Calculated properties

DFT-HSE06 predicts that Ba3NiRuIrO9 (#164) has a calculated energy gap of 1.1 eV.

r2SCAN+rVV10 predicts that C12H12Br2CuN2O3 (P-1) has an average partial charge on nitrogen by Bader partitioning of -1.33 e, an average partial charge on hydrogen by Bader partitioning of 0.17 e, an average partial charge on copper by Bader partitioning of 1.12 e, an average partial charge on carbon by Bader partitioning of 0.26 e, an average partial charge on oxygen by Bader partitioning of -1.20 e and an average partial charge on bromine by Bader partitioning of -0.02 e.

DFT-r2SCAN predicts that Ba2Ag5Au12 (R-3m) has an electronic density of states at the Fermi level N(EF) of 0.22 per eV per atom.

r2SCAN+U+rVV10 predicts that KMnSn2Cl8 (#2) has an effective mass mn* for electrons 2° away from [1−11] of 0.79 m₀, a conduction-band effective mass at 23° to the b direction of 2.5 m₀ and an effective mass mn* for electrons 12° away from [10−1] of 14 m₀.

r2SCAN+rVV10 predicts that C6H15N3O7 (C2/c) has a n(C 2p) per atom summed over filled states of 2.6, a band center ε_2p − E_VBM of occupied C states of -4.97 eV, a n(H 1s) per atom summed over filled states of 0.6, a band center ε_1s − E_VBM of occupied H states of -5.87 eV, a n(O 2p) per atom summed over filled states of 4.6 and a band center ε_2p − E_VBM of occupied O states of -3.07 eV.

DFT-r2SCAN gives Y2Zn2Te (#187) a modulus of rigidity (G) of 37.2 GPa, a Young's modulus of elasticity of 94.5 GPa, a Poisson's ratio of 0.27, a D_calc of 5.94 g/cc, a B of 67.8 GPa and a universal anisotropy index A^U of 0.33.

r2SCAN+U gives MgMnF4 (#65) an electron effective mass along [001] of 0.51 m₀, an electron effective mass along [100] of 0.53 m₀ and a conduction-band effective mass along b of 0.55 m₀.

r2SCAN+U predicts that Ti6VO12 (#2) has an elastic constant C11 of 278 GPa, an elastic constant C12 of 150 GPa, an elastic constant C13 of 187 GPa, an elastic constant C22 of 332 GPa, an elastic constant C23 of 127 GPa and an elastic constant C33 of 306 GPa.